First-principles data

At the DFT (PBEsol) level, Bi substituting for Pb in tetragonal PbTiO3 [P4mm] (12.5% Bi) (remark: doubtful) shows a net magnetic moment of the simulation cell (spin only) of 0.105 μB and a largest local spin magnetic moment μ_spin of 0.016 μB.
According to r²SCAN+rVV10, a neutral B vacancy in LiBO2 [P21/c] (32-atom cell) has a net magnetic moment of the simulation cell (spin only) of 1 μB and a largest local spin magnetic moment μ_spin of 0.481 μB.
At the PW91 level, a neutral vacancy on the Hf sublattice in tetragonal hafnium oxide (24-atom simulation cell) shows a net magnetic moment of the simulation cell (spin only) of 4 μB and a largest local spin magnetic moment μ_spin of 0.704 μB.
According to revPBE, F substituting for O (next to 3 Mg and 3 Zn) in Mg3ZnO4 [R-3m] (1 in 16) (remark: doubtful) has a net magnetic moment of the simulation cell (spin only) of 0.001 μB and a largest local spin magnetic moment μ_spin of 0.000 μB.